{"compound": "solid Y(bipy)(C6H9O2)3 (C6H9O2 has SMILES CCC(=O)C=C(C)[O-])", "system": "molecular crystal, space group P21/c, 4 formula units per primitive cell, hypothetical packing copied from the Er analogue", "method": "r2SCAN+rVV10//rev-vdW-DF2", "remark": "the same calculation in rev-vdW-DF2 missed its lab check on differences between like compounds", "static-lattice sublimation energy [kJ/mol]": 225.2, "estimated sublimation enthalpy ΔH_sub at 298 K (static ΔE_sub − 2RT) [kJ/mol]": 220.3}
{"compound": "solid La(C2H12B2N)3(thf) (C2H12B2N has SMILES [BH3-][N+]([BH3-])(C)C)", "system": "molecular crystal, space group Pca21, 8 formula units per primitive cell, hypothetical packing copied from the Nd analogue, an ordered model of a disordered crystal", "method": "rev-vdW-DF2", "remark": "this method missed its lab check on differences between like compounds; this functional's sublimation energies depend on the pseudopotentials", "static-lattice sublimation energy [kJ/mol]": 143.5, "estimated sublimation enthalpy ΔH_sub at 298 K (static ΔE_sub − 2RT) [kJ/mol]": 138.6, "ΔE (crystal → unrelaxed gas-phase molecules) [kJ/mol]": 152.1, "energy change on relaxing an isolated molecule from its crystal geometry [kJ/mol]": -8.6}
{"compound": "solid Rh(C8H13O3)3 (C8H13O3 has SMILES CC([O-])=CC(=O)OC(C)(C)C)", "system": "hypothetical molecular crystal built by substitution into the Fe analogue's structure, P21/c, 4 f.u. per primitive cell", "method": "rev-vdW-DF2", "remark": "this method missed its lab check on differences between like compounds; this functional's sublimation energies depend on the pseudopotentials", "static-lattice sublimation energy [kJ/mol]": 160.4, "estimated sublimation enthalpy ΔH_sub at 298 K (static ΔE_sub − 2RT) [kJ/mol]": 155.4, "ΔE (crystal → unrelaxed gas-phase molecules) [kJ/mol]": 173.2, "energy change on relaxing an isolated molecule from its crystal geometry [kJ/mol]": -12.8}
{"compound": "solid C12H28GeN2S2Te (SMILES CN(C)CC(C)(C)[S][Ge]1([Te-])[S]C(C)(C)C[N+]1(C)C)", "system": "molecular crystal, space group P21/c, 4 formula units per primitive cell", "method": "r2SCAN+rVV10//rev-vdW-DF2", "remark": "the same calculation in rev-vdW-DF2 missed its lab check on differences between like compounds", "static-lattice sublimation energy [kJ/mol]": 144.9, "estimated sublimation enthalpy ΔH_sub at 298 K (static ΔE_sub − 2RT) [kJ/mol]": 140.0}
{"compound": "solid Ti(C11H21Si2)2(NH2) (C11H21Si2 has SMILES C[Si](C)(C)c1cc[c-]([Si](C)(C)C)c1)", "system": "molecular crystal, SG P21/c, 4 f.u./primitive cell", "method": "r2SCAN+rVV10//rev-vdW-DF2", "remark": "the same calculation in rev-vdW-DF2 missed its lab check on differences between like compounds", "static-lattice sublimation energy [kJ/mol]": 151.8, "estimated sublimation enthalpy ΔH_sub at 298 K (static ΔE_sub − 2RT) [kJ/mol]": 146.8}
{"compound": "solid Co(C15H23Si2)2 (C15H23Si2 has SMILES C[Si](C)(C)c1cc([Si](C)(C)C)[c-]2ccccc12)", "system": "molecular crystal, SG P21/c, 4 f.u./primitive cell", "method": "r2SCAN-D4//rev-vdW-DF2", "remark": "the same calculation in rev-vdW-DF2 missed its lab check on differences between like compounds", "static-lattice sublimation energy [kJ/mol]": 142.2, "estimated sublimation enthalpy ΔH_sub at 298 K (static ΔE_sub − 2RT) [kJ/mol]": 137.3, "van der Waals (D4) contribution to the static-lattice sublimation energy [kJ/mol]": 106.7}